| compound | symmetry | system | method | atomic volume [A^3/atom] |
|---|---|---|---|---|
| InTaS2Se2 | Pm | +0.5% biaxial strain in the (100) plane | PET-MAD-S 1.6+D3(BJ) (machine-learned potential) | 23.6 |